DFT results

At the a collision-limit estimate on r²SCAN-D4//PBE0-D3(BJ) level, the gas-phase reaction Co(Me-amd)3 → Co(Me-amd)2 + Me-amd (Me-amd: N,N'-dimethylacetamidinato) (remark: not checked against measurements; the functionals disagree widely; a ground state's spin is unsure) shows a log10 of the upper-bound first-order rate constant (s⁻¹) in the high-pressure limit at 200 °C of -2.4, a log10 of the upper-bound first-order rate constant (s⁻¹) in the high-pressure limit at 300 °C of 1.9 and a log10 of the upper-bound first-order rate constant (s⁻¹) in the high-pressure limit at 400 °C of 4.9.
At the a collision-limit estimate on ωB97M-V//PBE0-D3(BJ) level, the gas-phase reaction Zr(CH2Ph)Cl3 → ZrCl3 + CH2Ph (remark: not checked against measurements) shows a log10 of the upper-bound first-order rate constant (s⁻¹) in the high-pressure limit at 200 °C of -9.8, a log10 of the upper-bound first-order rate constant (s⁻¹) in the high-pressure limit at 300 °C of -4.7 and a log10 of the upper-bound first-order rate constant (s⁻¹) in the high-pressure limit at 400 °C of -1.2.
At the a collision-limit estimate on ωB97M(2)//PBE0-D3(BJ) level, the gas-phase reaction MoCpMe(CO)3 → MoCp(CO)3 + Me (remark: not checked against measurements) shows a log10 of the upper-bound first-order rate constant (s⁻¹) in the high-pressure limit at 200 °C of -3.7, a log10 of the upper-bound first-order rate constant (s⁻¹) in the high-pressure limit at 300 °C of 0.2 and a log10 of the upper-bound first-order rate constant (s⁻¹) in the high-pressure limit at 400 °C of 2.9.
According to a collision-limit estimate on ωB97M-V//PBE0-D3(BJ), the gas-phase reaction Sn(OH) → Sn + OH (remark: not checked against measurements; spin-orbit coupling is treated only roughly) has a log10 of the upper-bound first-order rate constant (s⁻¹) in the high-pressure limit at 200 °C of -23.2, a log10 of the upper-bound first-order rate constant (s⁻¹) in the high-pressure limit at 300 °C of -16.6 and a log10 of the upper-bound first-order rate constant (s⁻¹) in the high-pressure limit at 400 °C of -11.9.
According to a collision-limit estimate on CCSD(T)//PBE0-D3(BJ), the gas-phase reaction TiFCl3 → TiFCl2 + Cl (remark: not checked against measurements) has a log10 of the upper-bound first-order rate constant (s⁻¹) in the high-pressure limit at 200 °C of -23.9, a log10 of the upper-bound first-order rate constant (s⁻¹) in the high-pressure limit at 300 °C of -16.8 and a log10 of the upper-bound first-order rate constant (s⁻¹) in the high-pressure limit at 400 °C of -11.7.
According to a collision-limit estimate on ωB97M(2)//PBE0-D3(BJ), the gas-phase reaction Cu(dmap) → Cu + dmap (dmap: 1-dimethylamino-2-propoxo) (remark: not checked against measurements) has a log10 of the upper-bound first-order rate constant (s⁻¹) in the high-pressure limit at 200 °C of -18.7, a log10 of the upper-bound first-order rate constant (s⁻¹) in the high-pressure limit at 300 °C of -12.4 and a log10 of the upper-bound first-order rate constant (s⁻¹) in the high-pressure limit at 400 °C of -8.1.
According to a collision-limit estimate on r²SCAN-D4//PBE0-D3(BJ), the gas-phase reaction V(tBu)Cl3 → VCl3 + tBu (remark: not checked against measurements) has a log10 of the upper-bound first-order rate constant (s⁻¹) in the high-pressure limit at 200 °C of 1.5, a log10 of the upper-bound first-order rate constant (s⁻¹) in the high-pressure limit at 300 °C of 4.6 and a log10 of the upper-bound first-order rate constant (s⁻¹) in the high-pressure limit at 400 °C of 6.8.
According to a collision-limit estimate on PBE0-D3(BJ), the gas-phase reaction GaMe2(SiCl3) → GaMe2 + SiCl3 (remark: not checked against measurements) has a log10 of the upper-bound first-order rate constant (s⁻¹) in the high-pressure limit at 200 °C of -14.2, a log10 of the upper-bound first-order rate constant (s⁻¹) in the high-pressure limit at 300 °C of -8.5 and a log10 of the upper-bound first-order rate constant (s⁻¹) in the high-pressure limit at 400 °C of -4.6.
According to a collision-limit estimate on ωB97M(2)//PBE0-D3(BJ), the gas-phase reaction Ge(nPr)Cl3 → GeCl3 + nPr (remark: not checked against measurements) has a log10 of the upper-bound first-order rate constant (s⁻¹) in the high-pressure limit at 200 °C of -16.5, a log10 of the upper-bound first-order rate constant (s⁻¹) in the high-pressure limit at 300 °C of -10.1 and a log10 of the upper-bound first-order rate constant (s⁻¹) in the high-pressure limit at 400 °C of -5.6.
At the a collision-limit estimate on ωB97M(2)//PBE0-D3(BJ) level, the gas-phase reaction Zn(iPr)Cl → ZnCl + iPr (remark: not checked against measurements) shows a log10 of the upper-bound first-order rate constant (s⁻¹) in the high-pressure limit at 200 °C of -11.6, a log10 of the upper-bound first-order rate constant (s⁻¹) in the high-pressure limit at 300 °C of -6.3 and a log10 of the upper-bound first-order rate constant (s⁻¹) in the high-pressure limit at 400 °C of -2.6.
At the a collision-limit estimate on r²SCAN-D4//PBE0-D3(BJ) level, the gas-phase reaction As(hmds)3 → As(hmds)2 + hmds (hmds: bis(trimethylsilyl)amido) (remark: not checked against measurements) shows a log10 of the upper-bound first-order rate constant (s⁻¹) in the high-pressure limit at 200 °C of 1.6, a log10 of the upper-bound first-order rate constant (s⁻¹) in the high-pressure limit at 300 °C of 5.5 and a log10 of the upper-bound first-order rate constant (s⁻¹) in the high-pressure limit at 400 °C of 8.3.
At the a collision-limit estimate on ωB97M(2)//PBE0-D3(BJ) level, the gas-phase reaction AsHMe2 → AsMe2 + H (remark: not checked against measurements) shows a log10 of the upper-bound first-order rate constant (s⁻¹) in the high-pressure limit at 200 °C of -17.1, a log10 of the upper-bound first-order rate constant (s⁻¹) in the high-pressure limit at 300 °C of -11.2 and a log10 of the upper-bound first-order rate constant (s⁻¹) in the high-pressure limit at 400 °C of -7.1.